{"compound": "free-standing Hf0.5Zr0.5O2 slab (parent phase: polar orthorhombic Pca21, orientation: (011), cation layers: 8)", "system": "polar c axis, layer-by-layer Hf/Zr ordering, no adsorbates", "method": "HSE06 on r²SCAN+rVV10 geometries", "remark": "this method missed its lab check; it may have no barrier to the lower form; only metastable; the k-mesh can miss a band edge", "ionisation potential from the bulk valence band maximum at the positively polarised face [eV]": 6.01, "ionization energy from the bulk VBM at the negative polar surface [eV]": 7.87}
{"compound": "unsupported (110) slab of rutile SnO2 (space group P42/mnm) containing 6 cation layers", "system": "2x1 cell, bare film, In-doped at 2 Sn sites with 1 O vacancy, cell area 43 Å², dopants in the 2nd cation layer", "method": "r²SCAN+rVV10", "remark": "not checked against measurements; the k-mesh can miss a band edge", "E_vac − E_VBM at the surface closest to the dopants [eV]": 7.75, "E_vac − E_VBM at the far surface [eV]": 7.78, "electron affinity (E_vac − EC), near-dopant face [eV]": 6.60, "depth of the conduction band minimum below the vacuum level of the far face [eV]": 6.62, "theoretical E_gap (counting any surface states) [eV]": 1.1}
{"compound": "free-standing HfO2 slab (parent phase: polar orthorhombic Pca21, orientation: (010), cation layers: 6)", "system": "polar axis c, 2×1 cell, bare, doped with 2 N for O and 1 O vacancy per 53 Å² cell, dopants in the middle layers", "method": "r²SCAN+rVV10", "remark": "not checked against measurements; the doped film is only metastable; the k-mesh can miss a band edge", "IP at the higher-vacuum-level face (pre-doping) [eV]": 8.13, "IE at the face with the lower vacuum level in the undoped film [eV]": 8.12, "EA of the face with the higher vacuum level before doping [eV]": 4.19, "electron affinity at the face with the lower vacuum level before doping [eV]": 4.18, "theoretical E_gap (counting any surface states) [eV]": 3.9}
{"compound": "unsupported (110) slab of rutile TiO2 (space group P42/mnm) containing 6 cation layers", "system": "2×1 cell, bare, doped with 2 N for O and 1 O vacancy per 38 Å² cell, dopants in the middle layers", "method": "r²SCAN+rVV10", "remark": "not checked against measurements; the k-mesh can miss a band edge", "ionization energy of the surface with the higher vacuum level [eV]": 7.65, "ionisation energy I measured to the lower of the slab's two vacuum levels [eV]": 7.45, "electron affinity (E_vac − EC), higher-E_vac face [eV]": 5.50, "electron affinity (E_vac − EC), lower-E_vac surface [eV]": 5.30, "theoretical E_gap (counting any surface states) [eV]": 2.1}